Simulation summary

- O hopping along O-Si⁴⁺-O in amorphous SiO2 with an oxygen vacancy (around 113: Si-O-Si 148° and 147°): r2SCAN (VASP, relaxed) site energy difference (final site minus initial site) -0.393 eV, migration barrier Em 1.41 eV
- a Σ11(113) grain boundary in Cu with its tight atom taken out, in a 2-fold cell: r2SCAN (our DFT code, relaxing) segregation energy normalised per defect -0.0239 eV, grain boundary formation energy 1.23 J/m², GB expansion eGB 0.564 Å
- Si hopping along Si³⁺-O-Ge(for Si⁴⁺) at a Si(110)/SiO2 interface, model A (across 1: Si-O-Si 125°) at -0.1% strain: HSE06 E_f (relative to the atom in c-Si) 3.46 eV, site energy difference (final site minus initial site) -1.23 eV
- Sb dopant occupying the Ge position at site 3, next to 2 Ti and 3 Ge, within amorphous Ti0.33(Si,Ge)0.67 in contact with Si0.5Ge0.5 (sample 1): r2SCAN (VASP, relaxed) segregation energy E_seg from the bulk -0.999 eV, change in electron barrier height (ΔΦB,n) -0.155 eV, volume increase due to the dopant 7.57 Å^3
- Si hopping along O-Si⁴⁺-O at a Si(001)/SiO2 interface, model A (around 18: Si-O-Si 144° and 154°): r2SCAN (CP2K, relaxed) E_f (relative to the atom in c-Si) 2.82 eV, migration barrier Em 1.80 eV
- a-Ti0.50Si0.50/Si (contact sample 17, dopant: In_Si, plane 2, site 1, NN: 4 Si): PET-MAD (a learned potential, unrelaxed) segregation energy E_seg from the bulk -0.111 eV
- O/Ni(111) at +4.2% strain: PET-MAD (a learned potential) O adatom adsorption energy (1/4 ML) -3.77 eV, differential O chemisorption energy (1/4 → 1/2 ML) -3.02 eV, differential O adsorption energy from 1/2 to 1 ML -1.47 eV, vertical vibrational frequency of oxygen at a coverage of 1/4 monolayer 494 cm^-1
- a-Mo0.33Si0.67/Si (contact sample 3, dopant: Sb_Si, plane 5, site 1, NN: 4 Si): r2SCAN (VASP, relaxed, force limit: 0.01, spin orbit: False) segregation energy E_seg from the bulk -0.458 eV, change in electron barrier height (ΔΦB,n) -1.22 eV, volume increase due to the dopant 8.52 Å^3